According to HSE06, an indium–vacancy defect pair (InZn–VZn) in zinc monoxide (ZnO) (charge +1, spin 1, about Cs symmetry, nucleus: Zn with 4 O at 1.93 to 2.02 Å, 2.02 Å from the atom with the most spin, mean of 2 alike) (remark: the isotropic part lacks core polarization) has a principal ⁶⁷Zn hyperfine value (smallest in size) of -6.74 MHz, a principal ⁶⁷Zn hyperfine value (middle in size) of -9.80 MHz and a principal ⁶⁷Zn hyperfine value (largest in size) of -10.2 MHz.